{"compound": "wurtzite CoO(0001) with 5.7 bridging OH per nm² (a model of cobalt's native oxide), carrying the product of MoOF4 → MoOF3* + F*", "system": "reaction MoOF3* + H2 → MoHOF2* + HF, slab cell with a surface area of 1.40 nm²", "method": "r²SCAN+rVV10", "remark": "the precursor's own reaction is doubtful; the saddle covers only part of the step", "H–F separation at the saddle point for the bond that forms [Å]": 1.92, "Mo–H separation at the saddle point for the bond that forms [Å]": 2.30, "interatomic H–H distance at the TS for a bond that breaks [Å]": 0.76, "Co–F separation at the saddle point for the bond that breaks [Å]": 1.93, "Mo–F separation at the saddle point for the bond that breaks [Å]": 2.80, "lower bound on ν_imag of the transition state [cm⁻¹]": 141}
{"compound": "a-InGaZnO4 with a surface OH coverage of 6.9 per nm²", "system": "reaction O-H* + MoF6 → O-MoF5* + HF (with that O pulled off the surface in the product's settled form), slab cell with a surface area of 1.16 nm²", "method": "r²SCAN+rVV10", "remark": "one patch of a glass that a learned potential made; other bonds change too; the slab has a lower form", "H–F separation at the saddle point for the bond that forms [Å]": 1.04, "Mo–O separation at the saddle point for the bond that forms [Å]": 1.74, "O–H separation at the saddle point for the bond that breaks [Å]": 1.33, "lower bound on ν_imag of the transition state [cm⁻¹]": 64}